Simulation summary

1. a-Hf<sub>2</sub>Si<sub>2</sub>O<sub>5</sub>N<sub>2</sub>, reaction Hf-N + H2 → Hf-H + H-N of one molecule with one Hf-N bond, one typical bond, r(Hf–N) = 2.22 Å, CN(attacked Hf) = 3 O + 4 N, CN(leaving N) = 4 Hf, θ at N = 94°, 112°, 113° relative to the bond: PBE0-D3(BJ) on r²SCAN+rVV10 geometries (remark: a learned potential made the glass) computed E<sub>LUMO</sub> − E<sub>HOMO</sub> at Γ for the starting cell without the molecule 4.85 eV, computed Γ-point band gap of the supercell in the pre-reaction complex 4.85 eV